Calculated properties

crystal  space group  system  functional  remark  result  lab value
NbNiO5Y  P-1  -  r2SCAN+U  -  mean atomic volume 11.9 A^3/atom  -
FePd2ZnP  P4/nmm  -  DFT (r2SCAN)  -  bulk modulus 137 GPa  -
TeO3  R-3c  -  diffusion Monte Carlo on cohesion (with LDA's fixed nodes, against r2SCAN+rVV10)  -  ΔE_coh (DMC − DFT) -0.54 eV per atom  -
MoO7SbY  P2/c  -  r2SCAN+rVV10  -  mean atomic volume 15.2 A^3/atom  -
MgO6ScYZr  R3  -  DFT (r2SCAN)  -  net magnetization 0.00 μB per atom  -
S2Zr  P2_1/m  spin-restricted  r2SCAN+rVV10  -  mean atomic volume 20.3 A^3/atom  -
Ni3P3V  C2/m  -  r2SCAN+rVV10  -  formation energy per atom -0.60 eV per atom  -
GaNO6Zn2  P-3  -  r2SCAN+rVV10  -  formation energy per atom -1.27 eV per atom  -
Fe4H2K2Mn7O22  Cm  -  r2SCAN+U  -  bulk modulus 150 GPa  -
Ga3AlN4  I-42m  -  the Wannier-Mott model (on r2SCAN's masses and permittivity)  by the Wannier-Mott model  theoretical exciton binding energy included in the optical gap 0.08 eV  -
spinel Fe2MnO4  -  -  r2SCAN+U+rVV10  -  maximum local magnetic moment 3.98 Bohr magnetons; saturation magnetization 0.76 T; lowest energy among non-FM spin configurations, referenced to FM -177 meV per magnetic atom  ordered moment 4.6 μB (spinel, powder, for Mn, 4.2 K, mean over tetrahedral A site, about 81% Mn, rest Fe, neutron diffraction), saturation magnetisation 0.5 T (298 K)
K2SiB6As  R-3m  -  DFT (r2SCAN)  -  density 2.52 g cm⁻³; formation energy ΔEcp relative to the most competing phases 97 meV per atom; E_coh 4.77 eV per atom  -